Calculated properties

The reaction Mo(CO)6 → Mo(CO)5* + CO on α-cristobalite SiO2(101) surface with 4.9 OCH3 groups per nm² (1.63 nm² supercell, gas pressure 10 Pa) was studied in transition-state theory on ωB97M-V//r2SCAN+rVV10 (remark: r2SCAN+rVV10 missed its lab check on sticking probabilities; a lower, reacted state exists), where its log10(net TOF / s⁻¹) at 150 °C, without competing reactions equals -9.7, its log10(net TOF / s⁻¹) at 250 °C, without competing reactions equals -7.9, its log10(net TOF / s⁻¹) at 350 °C, without competing reactions equals -6.7 and its log10(net TOF / s⁻¹) at 450 °C, without competing reactions equals -5.7.
Within transition-state theory on optB88-vdW//r2SCAN+rVV10, the reaction MoCl5 → MoCl4* + Cl* at a full inhibitor layer of ethanol (bound by EtOH + OH* → C2H5O* + H2O; 4.5 per nm²), less one molecule per cell, on hydroxylated m-ZrO2(-111) surface (4.5 bridging OH/nm²) (1.33 nm² supercell, gas pressure 10 Pa) (remark: not checked against measurements; from a constrained structure, not a true saddle; in the adsorbed product the ligand only bridges to the surface; no saddle was found; other bonds change too; the product can fall back, so it assumes a further step that takes 1 s; with estimated vibrations) is found to have a log10(net TOF / s⁻¹) at 250 °C, without competing reactions of 4.1, a log10(net TOF / s⁻¹) at 400 °C, without competing reactions of 4.1 and a log10(net TOF / s⁻¹) at 550 °C, without competing reactions of 1.9.
The reaction O-H* + ZnEt2 → O-ZnEt* + C2H6 (ZnEt2 = diethylzinc) at a full inhibitor layer of (dimethylamino)trimethylsilane (bound by SiMe3(NMe2) + H* → SiC3H9* + C2H7N; 2.5 per nm²) on amorphous HfO2 with 6.7 OH per nm² (1.19 nm² cell, gas at 10 Pa) was studied in transition-state theory on r2SCAN+rVV10 (remark: not checked against measurements; one patch of a glass that a learned potential made; with estimated vibrations), where its log10(net TOF / s⁻¹) at 150 °C, without competing reactions equals -0.4, its log10(net TOF / s⁻¹) at 250 °C, without competing reactions equals -0.7 and its log10(net TOF / s⁻¹) at 350 °C, without competing reactions equals -0.9.
Within transition-state theory on optB88-vdW//r2SCAN+rVV10, the reaction [C4H9S]* + TiBr4 → Br* + [C4H9S]TiBr3 at a full inhibitor layer of butanethiol (bound by BuSH → C4H9S* + ½ H2; 5.6 per nm²) on bare TiN(100) (1.78 nm² cell, gas at 10 Pa) (remark: not checked against measurements; a higher saddle may lie on the way; from a constrained structure, not a true saddle; other bonds change too; the reference layer relaxed to a lower form; the top may be a constrained point on the way into the layer; with estimated vibrations) is found to have a log10(net TOF / s⁻¹) at 250 °C, without competing reactions of -25.8, a log10(net TOF / s⁻¹) at 400 °C, without competing reactions of -20.3 and a log10(net TOF / s⁻¹) at 550 °C, without competing reactions of -16.8.
The reaction O-H* + Hf(NO3)4 → O-Hf(NO3)3* + HNO3 on model of the native oxide film on cobalt, wurtzite CoO(0001) with bridging OH at a surface density of 5.7 nm⁻² (1.40 nm² supercell, gas pressure 10 Pa) was studied in transition-state theory on optB88-vdW//r2SCAN+rVV10 (remark: r2SCAN+rVV10 missed its lab check on sticking probabilities; a lower path may exist; includes a rearrangement of the surface; the adsorbed molecule has a nearly broken bond; this method nearly closes the oxide's gap; with estimated vibrations), where its log10(net TOF / s⁻¹) at 150 °C, without competing reactions equals -3.3, its log10(net TOF / s⁻¹) at 250 °C, without competing reactions equals -0.5, its log10(net TOF / s⁻¹) at 350 °C, without competing reactions equals 1.4 and its log10(net TOF / s⁻¹) at 450 °C, without competing reactions equals 2.7.
Within transition-state theory on rev-vdW-DF2//r2SCAN+rVV10, the reaction [C2F3O2]* + HfCl4 → Cl* + [C2F3O2]HfCl3* at a full inhibitor layer of CF3COOH (bound by CF3COOH → C2O2F3* + ½ H2; 6.3 per nm²) on pristine Ru(0001) (1.57 nm² supercell, gas pressure 10 Pa) (remark: not checked against measurements; from a constrained structure, not a true saddle; the top may be a constrained point on the way into the layer; with estimated vibrations) is found to have a log10(net TOF / s⁻¹) at 150 °C, without competing reactions of -26.6 and a log10(net TOF / s⁻¹) at 250 °C, without competing reactions of -21.6.
Within transition-state theory on r2SCAN+rVV10, the reaction [C6H5N]H* + Zr(NMe2)4 → [C6H5N]Zr(NMe2)3* + HNMe2 (Zr(NMe2)4 = tetrakis(dimethylamido)zirconium) at a full inhibitor layer of aniline (bound by aniline → C6H6N* + ½ H2; 2.7 per nm²) on pristine W(110) (1.48 nm² supercell, gas pressure 10 Pa) (remark: not checked against measurements; with estimated vibrations) is found to have a log10(net TOF / s⁻¹) at 150 °C, without competing reactions of -4.2, a log10(net TOF / s⁻¹) at 250 °C, without competing reactions of -4.8 and a log10(net TOF / s⁻¹) at 350 °C, without competing reactions of -5.1.
The reaction Ru(acac)2(CO)2 → RuC12H14O6* (in which the surface's Si-Si bond parts; Ru(acac)2(CO)2 = bis(acetylacetonato)dicarbonylruthenium) on Si(100)-(2×1):H with one H per dimer atom (2.36 nm² supercell, gas pressure 10 Pa) was studied in transition-state theory on r2SCAN+rVV10 (remark: this method missed its lab check on sticking probabilities; with estimated vibrations), where its log10(net TOF / s⁻¹) at 150 °C, without competing reactions equals -23.0, its log10(net TOF / s⁻¹) at 250 °C, without competing reactions equals -19.0, its log10(net TOF / s⁻¹) at 350 °C, without competing reactions equals -16.3 and its log10(net TOF / s⁻¹) at 450 °C, without competing reactions equals -14.4.
The reaction C8H17S* + H2 → OctSH + H* at a full inhibitor layer of 1-octanethiol (bound by OctSH + OH* → C8H17S* + H2O; 4.5 per nm²) on amorphous Al2O3 with 7.2 OH per nm² (1.11 nm² cell, gas at 10 Pa) was studied in transition-state theory on ωB97M-V//r2SCAN+rVV10 (remark: r2SCAN+rVV10 missed its lab check on layers' densities and losses; one patch of a glass that a learned potential made; the loss may only thin the layer; the slab has a lower form), where its log10(net TOF / s⁻¹) at 150 °C, without competing reactions equals -17.0, its log10(net TOF / s⁻¹) at 250 °C, without competing reactions equals -13.2, its log10(net TOF / s⁻¹) at 350 °C, without competing reactions equals -10.7 and its log10(net TOF / s⁻¹) at 450 °C, without competing reactions equals -8.9.
Within transition-state theory on rev-vdW-DF2//r2SCAN+rVV10, the reaction AlH3(NMe3) → AlH2(NMe3)* + H* (AlH3(NMe3) = trihydrido(trimethylamine)aluminium) at a full inhibitor layer of aniline (bound by aniline → C6H6N* + ½ H2; 5.4 per nm²) on bare Cu(111) (1.48 nm² cell, gas at 10 Pa) (remark: not checked against measurements; a lower path may exist; from a constrained structure, not a true saddle; the final products' energy is unknown; with estimated vibrations) is found to have a log10(net TOF / s⁻¹) at 150 °C, without competing reactions of -42.6, a log10(net TOF / s⁻¹) at 250 °C, without competing reactions of -34.5 and a log10(net TOF / s⁻¹) at 350 °C, without competing reactions of -28.9.
Within transition-state theory on rev-vdW-DF2//r2SCAN+rVV10, the reaction MoH(C5H5)2* + H2 → MoH2(C5H5)* + CpH on β-Si3N4(0001) with 6.0 OH and 6.0 NH per nm², carrying the product of O-H* + MoCp2H2 → O-MoH(C5H5)2* + H2 (1.50 nm² supercell, gas pressure 10 Pa) (remark: not checked against measurements; the slab has a lower form; with estimated vibrations) is found to have a log10(net TOF / s⁻¹) at 150 °C, without competing reactions of -20.9, a log10(net TOF / s⁻¹) at 250 °C, without competing reactions of -16.5, a log10(net TOF / s⁻¹) at 350 °C, without competing reactions of -13.4 and a log10(net TOF / s⁻¹) at 450 °C, without competing reactions of -11.3.
Within transition-state theory on HSE06-D3(BJ)//r2SCAN+rVV10, the reaction HfCl4 → HfCl3* + Cl* on Ge(100)-(2×1):H with one H per dimer atom (1.28 nm² supercell, gas pressure 10 Pa) (remark: r2SCAN+rVV10 missed its lab check on sticking probabilities; the product can fall back, so it assumes a further step that takes 1 s; with estimated vibrations) is found to have a log10(net TOF / s⁻¹) at 150 °C, without competing reactions of -18.5, a log10(net TOF / s⁻¹) at 250 °C, without competing reactions of -17.6, a log10(net TOF / s⁻¹) at 350 °C, without competing reactions of -16.9 and a log10(net TOF / s⁻¹) at 450 °C, without competing reactions of -16.4.
The reaction O-H* + Hf(NMe2)4 → O-Hf(NMe2)3* + HNMe2 (Hf(NMe2)4 = tetrakis(dimethylamido)hafnium) at a full inhibitor layer of bis(dimethylamino)dimethylsilane (bound by SiMe2(NMe2)2 + H* → SiC4H12N* + C2H7N; 2.0 per nm²) on Mo native oxide, modeled as a-MoO3 with 4.1 OH/nm² (1.46 nm² supercell, gas pressure 10 Pa) was studied in transition-state theory on r2SCAN+rVV10 (remark: not checked against measurements; from a constrained structure, not a true saddle; one patch of a glass that a learned potential made; the true top may be higher; with estimated vibrations), where its log10(net TOF / s⁻¹) at 150 °C, without competing reactions equals 4.1, its log10(net TOF / s⁻¹) at 250 °C, without competing reactions equals 4.1 and its log10(net TOF / s⁻¹) at 350 °C, without competing reactions equals 4.0.
Within transition-state theory on rev-vdW-DF2//r2SCAN+rVV10, the reaction Hf(NMe2)4 → Hf(NMe2)3* + NMe2* (Hf(NMe2)4 = tetrakis(dimethylamido)hafnium) at a full inhibitor layer of pyridine (bound by pyridine → C5H4N* + ½ H2; 4.2 per nm²), less one molecule per cell, on pristine Pt(111) (1.67 nm² supercell, gas pressure 10 Pa) (remark: not checked against measurements; from a constrained structure, not a true saddle; the product can fall back, so it assumes a further step that takes 1 s; with estimated vibrations) is found to have a log10(net TOF / s⁻¹) at 150 °C, without competing reactions of -32.3, a log10(net TOF / s⁻¹) at 250 °C, without competing reactions of -29.6 and a log10(net TOF / s⁻¹) at 350 °C, without competing reactions of -27.8.
The reaction MoCl5 → MoCl4* + Cl* at a full inhibitor layer of (dimethylamino)trimethylsilane (bound by SiMe3(NMe2) → SiC3H9* + C2H6N*; 1.1 per nm²), less one molecule per cell, on Mo(110), with half a layer of O in threefold hollows (2×1) (1.82 nm² cell, gas at 10 Pa) was studied in transition-state theory on rev-vdW-DF2//r2SCAN+rVV10 (remark: not checked against measurements; an upper limit; other bonds change too; with estimated vibrations), where its log10(net TOF / s⁻¹) at 250 °C, without competing reactions equals 4.1, its log10(net TOF / s⁻¹) at 400 °C, without competing reactions equals 4.1 and its log10(net TOF / s⁻¹) at 550 °C, without competing reactions equals 4.0.
The reaction [C4H7O]* + MoCl5 → Cl* + [C4H7O]MoCl4* at a full inhibitor layer of butanal (bound by butanal → C4H7O* + ½ H2; 6.1 per nm²) on bare Co(0001) (1.47 nm² cell, gas at 10 Pa) was studied in transition-state theory on r2SCAN+rVV10 (remark: not checked against measurements; a structure isn't fully relaxed; an upper limit; from a constrained structure, not a true saddle; the adsorbed precursor is ionized, so this holds only at about one per cell; the final products' energy is unknown; the top may be a constrained point on the way into the layer; the true top may be higher; with estimated vibrations), where its log10(net TOF / s⁻¹) at 250 °C, without competing reactions equals -22.2, its log10(net TOF / s⁻¹) at 400 °C, without competing reactions equals -17.5 and its log10(net TOF / s⁻¹) at 550 °C, without competing reactions equals -14.4.
Within transition-state theory on ωB97M-V//r2SCAN+rVV10, the reaction C2H5O* + H2O → EtOH + OH* at a full inhibitor layer of ethanol (bound by EtOH + OH* → C2H5O* + H2O; 3.4 per nm²) on amorphous WO3 with 4.1 OH per nm² (a model of tungsten's native oxide) (1.46 nm² cell, gas at 10 Pa) (remark: r2SCAN+rVV10 missed its lab check on layers' densities and losses; a lower path may exist; one patch of a glass that a learned potential made; the loss may only thin the layer) is found to have a log10(net TOF / s⁻¹) at 150 °C, without competing reactions of -9.3, a log10(net TOF / s⁻¹) at 250 °C, without competing reactions of -6.9, a log10(net TOF / s⁻¹) at 350 °C, without competing reactions of -5.3 and a log10(net TOF / s⁻¹) at 450 °C, without competing reactions of -4.1.